First-principles data

r²SCAN+rVV10 run on GeSe2 with an amorphous structure, one Ne atom, static structure, most stable location in one simulation box, center-to-nearest-atom distance in undisturbed glass: 3.36 Å, shortest contact: Ne···Se 3.37 Å (remark: a learned potential made the glass) finished: largest harmonic wavenumber of the guest species with the host immobilized = 70 cm⁻¹, 2nd highest harmonic frequency of the guest (host atoms fixed) = 50 cm⁻¹, guest harm. vib. freq. (3rd highest, glass fixed) = 40 cm⁻¹
r²SCAN+rVV10 run on GeS2 with an amorphous structure, one CO molecule, at the saddle point of the hop through one cell's limiting aperture, centered 2.85 Å from the closest atom of the undeformed glass, nearest contact C–S 3.21 Å (remark: a learned potential made the glass; the barrier is only a lower bound for its path) finished: largest harmonic wavenumber of the guest species with the host immobilized = 2170 cm⁻¹, 2nd highest harmonic frequency of the guest (host atoms fixed) = 160 cm⁻¹, guest harm. vib. freq. (3rd highest, glass fixed) = 110 cm⁻¹, 4th highest harmonic eigenfrequency of the guest with the glass immobilised = 80 cm⁻¹, 5th highest harmonic eigenfrequency of the guest with the glass immobilised = 80 cm⁻¹